Computed values

AM05 run on ZrGeSi2O8 in C2/m, at 2 GPa finished: effective mass of electrons = 0.97 m₀
LDA run on CdZn2Te3 in P3m1, [1-100] axis strained uniaxially by +2% finished: effective mass of electrons = 0.07 m₀
rVV10+U run on lanthanum zinc titanate in Fm-3m finished: effective mass of electrons = 0.64 m₀
PBE run on KO3Cl in R3m, on the lattice of KO3Br finished: effective mass of electrons = 1.35 m₀
LDA run on ScZnInO4 in R3m finished: effective mass of electrons = 0.26 m₀
PBEsol run on Al4AsSb3 in R3m finished: effective mass of electrons = 0.10 m₀
r2SCAN run on Bi3AsSe6, 2D sheet, uniaxial strain of +4.8% parallel to the shortest primitive vector finished: effective mass of electrons = 0.14 m₀
r2SCAN run on Al3PAs2 in P3m1 finished: effective mass of electrons = 0.32 m₀
PBEsol run on GaAl3O6 in R3, +0.75% biaxial strain parallel to (11-20) finished: effective mass of electrons = 0.37 m₀
mBJ run on Cd4Te3Se in P-43m finished: effective mass of electrons = 0.15 m₀
WC run on Cu2ScGaO4 in P312 finished: effective mass of electrons = 0.56 m₀
PBE run on Mg4HfN4 in P-43m finished: effective mass of electrons = 0.35 m₀